Experiment gives ScAl3 (Pm-3m) a = 4.1 Å (Cu3Au type). Within r2SCAN meta-GGA, L12 scandium trialuminide in Pm3̄m, cubic is found to have an a of 4.089 Å.